Computed values

Cl3 I1 (space group P-1); mTASK; hole mass (harmonic mean over directions) 2.598 m_e
Bi3 La6 P1 Se2 (space group C2/m); AM05; density of states within about 0.4 eV of the Fermi level 0.403 states/eV per atom
ZrIrCo4 (space group F-43m), +1.5% uniaxial strain along [001]; PET-OMat-S (machine-learned potential); volume 13 Å³/atom
Fe1 Rh5 (space group P4/mmm); AM05 (remark: doubtful: it includes the strain energy of another functional's geometry); formation energy 0.0 eV/atom